transition-state theory on HSE06-D3(BJ)//r²SCAN+rVV10 run on a-HfO2 (6.7 OH/nm²), reaction O-H* + HfI4 → O-HfI3* + HI at a full inhibitor layer of trimethoxy(propyl)silane (bound by Si(nPr)(OMe)3 + H* → SiC5H13O2* + CH4O; 2.5 per nm²), 1.19 nm² cell, gas at 10 Pa (remark: not checked against measurements; an unconfirmed saddle; one patch of a glass that a learned potential made; with estimated vibrations) finished: Arrhenius activation energy for reaction from the adsorbed state (250 °C) = 0.44 eV, log10 of the forward rate constant from the adsorbed state (s⁻¹) at 250 °C = 7.9, common logarithm of the rate coefficient for the reverse process (per second) at 250 °C = 3.3, log10 of the reactive sticking probability at 250 °C = -3.4
rev-vdW-DF2 run on N2H4/NiSi(010) adsorption system, bare substrate, Pnma axes with b < a and b < c, coverage 0.89 per nm², intact (remark: not checked against measurements; the thin slab distorts; the surface is metastable, as it has a lower form; at best metastable, as a reacted form is lower in r2SCAN+rVV10) finished: adsorption energy (negative if bound) = -1.39 eV
DD-RSH-CAM run on CuAu-ordered Ga0.5Al0.5As [P-4m2], interstitial Cr, an ordered alloy (remark: a lower state may be missing; a further charge may be stable; this method missed its lab check) finished: highest thermodynamically stable charge state = 1 e, lowest stable charge state = 0.00 e
RPBE//r²SCAN+rVV10 run on bare (110) face of tungsten, reaction HfCp(OMe)3 → Hf(C5H5)(OMe)2* + OMe* (HfCp(OMe)3 = (cyclopentadienyl)trimethoxohafnium), 1.13 nm² cell (remark: r2SCAN+rVV10 missed its lab check on barriers) finished: reaction barrier from the adsorbed state = 0.39 eV, apparent activation energy relative to the separated reactants = -0.41 eV